First-principles data

With r2SCANh, we obtain for monoclinic InHf2NbO8 in P2, No. 3 a magnetic moment of 0.00 Bohr magnetons per atom.

With DFT (r2SCAN), we obtain for Na2AcIn in Fm-3m a magnetic moment of 0.00 Bohr magnetons per atom.

Calculations on trigonal SrTiTeO6 in P312, No. 149 with r2SCANh yield a magnetic moment of 0.00 Bohr magnetons per atom.

With DFT-PBE, we obtain for TiVAl6 in P4/mmm a magnetic moment of 0.00 Bohr magnetons per atom.